First-principles data

| compound | system | functional | remark | result |
|---|---|---|---|---|
| β-gallium sesquioxide | (Zn$_\text{Ga}$ + H$_\text{i}$) complex, Ga site type: 4 × O at mean 1.84 Å, spin polarization 1 μB at q = +1 and 0 μB at q = 0 | DD-r²SCAN | the host also self-traps holes; such barriers missed their lab check, and real ones can be far lower | non-radiative hole-capture barrier by Marcus theory, starting from charge state 0 0.00 eV |
| β-trisilicon tetranitride | (V$_\text{Si}$ + H$_\text{i}$) complex, net magnetization 1 μB (q = 0), 0 μB (q = -1) | HISS | such barriers missed their lab check, and real ones can be far lower | non-radiative hole-capture barrier by Marcus theory, starting from charge state -1 0.11 eV |